According to HSE06, N on Si's site near the interface of pseudomorphic Si0.75Ge0.25 on Si(001) (7.2 Å into the Si from interface 1, at a site bonded to 4 Si) (remark: one site in one model; this method missed its lab check) has an ε(+1/0) − E_VBM, Si₀.₇₅Ge₀.₂₅ of 0.19 eV, an EC − Et (+1/0, Si₀.₇₅Ge₀.₂₅) of 0.72 eV, an E(+1/0) − EV, with EV of Si of 0.46 eV, an Ec − E(+1/0), Si of 0.67 eV, an ε(0/-1) − E_VBM, Si₀.₇₅Ge₀.₂₅ of 0.63 eV and an EC − Et (0/-1, Si₀.₇₅Ge₀.₂₅) of 0.28 eV.
According to r²SCAN, a Si dangling bond (backed by three Si, a centre of the Pb family) with added O near the interface of SiO2 on Si0.75Ge0.25(110) strained to Si (0.8 Å into the Si0.75Ge0.25 from interface 2) (remark: one site in one model; a lower structure may be missing; the passivant also bonds to other atoms; the defect moves or rebonds away from this site; the same calculation in HSE06 missed its lab check) has an ε(+1/0) − E_VBM, Si₀.₇₅Ge₀.₂₅ of 0.06 eV.
At the HSE06 level, V_Si near the interface of HfO₂-capped SiO₂ on Si₀.₇₅Ge₀.₂₅(001) strained to Si (1.6 Å into the Si0.75Ge0.25 from interface 4, the lower (001) face of Si0.75Ge0.25 against SiO2, at a site bonded to 4 Si) (remark: one site in one model; includes a wider rearrangement of the stack; not converged with the cell's size; this method missed its lab check) shows an ε(0/-1) − E_VBM, Si₀.₇₅Ge₀.₂₅ of 0.46 eV, an EC − Et (0/-1, Si₀.₇₅Ge₀.₂₅) of 0.45 eV, an ε(0/-1) − E_VBM, a-HfO₂ of 3.96 eV, a trap level (0/-1) below EC of a-HfO₂ of 1.59 eV, an ε(0/-1) − E_VBM, a-SiO₂ of 4.53 eV and a trap level (0/-1) below EC of a-SiO₂ of 2.94 eV.